Zn5Se3Te2 (Imm2), +1% uniaxial strain along [001] by r²SCAN => hole effective mass (harmonic mean over directions) 0.392 m0, E_strain 0.332 meV/atom, tension-positive uniaxial stress 0.483 GPa
SbSI (Pnma), +1.5% uniaxial strain along [001] by PBE+D3(BJ) (remark: doubtful) => hole effective mass (harmonic mean over directions) 0.573 m0
lithium formate monohydrate (LiCH₃O₃) by r²SCAN+D3(BJ) (remark: doubtful) => hole effective mass (harmonic mean over directions) 5.804 m0
HfZrSe₄, free-standing 2D crystal, -1.2% uniaxial strain in its plane, at right angles to a shortest lattice vector by GGA-PBEsol (remark: doubtful: the gap is so narrow that the bands may be inverted) => hole effective mass (harmonic mean over directions) 0.154 m0